DFT results

Crystal	Space group	Functional	Formation energy [eV per atom]
La4Ti3O12 (lanthanum titanium oxide)	R-3, rhombohedral	HSEsol	-3.59